DFT results

GeSb₂Se₂Te₂ (space group Cm), iodine dopant on a tellurium site (I(Te)) (next to 3 Sb), on 1 of 12 sublattice sites
functional: rVV10
substitutional energy: 0.0 eV

Ti₂NbRu₃ (space group P4/mmm), palladium dopant on a ruthenium site (Pd(Ru)) (site 3 of 4), x_Pd = 4.17%
functional: PBEsol
remark: doubtful: the cells may differ in a second way, such as a distortion that only some of them made, so their differences needn't come from the stated change
density of electronic states g(E) within roughly 0.4 eV on either side of the Fermi level: 0.648 states/eV per atom

Ni₃Fe(11-20) slab (space group R-3m), film thickness 6.2 Å
functional: HSE12s
remark: doubtful: the run may have ended in a false, metastable or unconverged electronic or spin state
E_vac − EF: 3.9 eV

kesterite Cu₂ZnGeS₄, scandium dopant on a zinc site (Sc(Zn)), on 1 of 5 sublattice sites
functional: r²SCAN+D3(BJ)-ATM
substitutional energy: -1.3 eV